Crystal	Symmetry	System	Functional	Remark	Result
rhombohedral BiCsS2	R3m, #160	-	DFT-LDA	-	hole effective mass (harmonic mean over directions) 1.227 m₀; Hill shear modulus 23.29 GPa; VRH Young's modulus 59.75 GPa; elastic modulus C11 70.92 GPa; elastic modulus C12 29.82 GPa
SrCd4O5	C2/m	-	DFT (PBEsol)	doubtful: the gap is so narrow that the bands may be inverted	hole effective mass (harmonic mean over directions) 0.784 m₀
monoclinic Sn2CaRb2Se4	C2/m, #12	-	r2SCAN meta-GGA	doubtful	hole effective mass (harmonic mean over directions) 0.595 m₀
orthorhombic Ga2STe2	Imm2, #44	(100) biaxial strain, ε = -0.75%	TASK	-	hole effective mass (harmonic mean over directions) 0.448 m₀